First-principles data

We ran rVV10 on tetragonal Hf₂WSi₂ (P4/mbm, tetragonal) (remark: doubtful: it includes the strain energy of another functional's geometry) and found that its enthalpy of formation is -0.6 eV per atom.

We ran PBEsol on orthorhombic ScPd (Cmcm, orthorhombic) and found that its enthalpy of formation is -0.9 eV per atom. In experiments on ScPd (phase not stated), the formation enthalpy is -179 kJ/mol (298 K, high temperature calorimetry).